Computed values

We ran HSE06 hybrid DFT on KCrF3 (space group P3121) and found that its bandgap calculated with the HSE06 hybrid functional is 3.25 eV.
When P1 S1 Y1 (space group Pnma) is calculated with r2SCAN+rVV10, the formation enthalpy is -1.84 eV atom⁻¹.